Within PET-OMat-S (machine-learned potential), Pd₇Pb [Fm3̄m] (same cell size and shape as Ag₇Pb) is found to have a shear modulus (VRH average) of 14.34 GPa, an E_VRH of 39.44 GPa, a c11 of 62.56 GPa, a c12 of 47.96 GPa, a c44 of 22.47 GPa and a Poisson's ratio (Hill) of 0.376.

Ru₂Pt₂PdMn₂Ni [C2/m] (same cell size and shape as Fe₂Pt₂PdMn₂Ni) was studied in PET-OMat-S (machine-learned potential), where its shear modulus (VRH average) equals 99.75 GPa, its E_VRH equals 260.3 GPa, its Poisson's ratio (Hill) equals 0.305, its polycrystalline P-wave velocity equals 5.207 km s⁻¹, its S-wave velocity of the polycrystalline material equals 2.759 km s⁻¹ and its ΘD (elastic) equals 383.3 K.

Hg₂CdO₃ [Cmc2₁] was studied in GGA-PBEsol, where its shear modulus (VRH average) equals 6.06 GPa, its E_VRH equals 17.77 GPa, its Poisson's ratio (Hill) equals 0.465, its polycrystalline P-wave velocity equals 3.213 km s⁻¹, its S-wave velocity of the polycrystalline material equals 0.817 km s⁻¹ and its ΘD (elastic) equals 107.8 K.

Ta₆PdAu [P4/mmm] was studied in PET-OMAD-S (machine-learned potential), where its shear modulus (VRH average) equals 55.96 GPa, its E_VRH equals 153.3 GPa, its c11 equals 241.3 GPa, its c12 equals 200.3 GPa, its c13 equals 157.4 GPa and its c33 equals 250.6 GPa.

Within MACE-MPA-0+D3(BJ) (machine-learned potential), SrNiSeO₆ [P312] (same cell size and shape as SrNiTeO₆) is found to have a shear modulus (VRH average) of 18.26 GPa, an E_VRH of 34.73 GPa, a c11 of 54.04 GPa, a c12 of -46.40 GPa, a c13 of 18.52 GPa and a c33 of 96.59 GPa.

Within MACE-MPA-0 (machine-learned potential), FeCo₆Pd [Pmm2] is found to have a shear modulus (VRH average) of 78.92 GPa, an E_VRH of 206.1 GPa, a Poisson's ratio (Hill) of 0.306, a polycrystalline P-wave velocity of 5.565 km s⁻¹, a S-wave velocity of the polycrystalline material of 2.942 km s⁻¹ and a ΘD (elastic) of 430.8 K.

Within rVV10, C6H18N8O6Se2 [P-1] is found to have a shear modulus (VRH average) of 10.48 GPa, an E_VRH of 27.29 GPa and a Poisson's ratio (Hill) of 0.302.

ordered Ga₀.₈Al₀.₂Sb₀.₄As₀.₆ [Imm2] was studied in GGA-PBEsol, where its shear modulus (VRH average) equals 36.24 GPa, its E_VRH equals 90.87 GPa, its Poisson's ratio (Hill) equals 0.254, its Vickers hardness (empirical model) equals 5.473 GPa and its polycrystalline P-wave velocity equals 4.628 km s⁻¹.